Computed values

Formula & Space group & System & Theory & Remark & Isotropic ¹⁷⁷Hf hyperfine coupling a [MHz] & Axial ¹⁷⁷Hf hyperfine coupling b (A∥ = a + 2b) [MHz] \\
\hline
HfZrO4 & Pc & C on O's site next to Ti on Hf's site, polar orthorhombic phase, Hf and Zr in alternate (001) planes, charge -1, spin 1/2, on the O site with 2 Hf and 1 Zr at a mean 2.11 Å, about C1 symmetry, nucleus: Hf with 6 O at 2.04 to 2.27 Å and 1 C at 2.25 Å, 2.25 Å from the atom with the most spin & HSE06 hybrid DFT & hardly checked against measurements for such a metal; this charge is never the stable one; the isotropic part lacks core polarization & -6.14 & 0.82 \\